cubic Ti₃Sn [Pm-3m, cubic], (001) in-plane biaxial strain of -0.8%
functional: HSE06
strain energy: 0.680 meV atom⁻¹
mean in-plane normal stress in the tension-positive convention: -0.635 GPa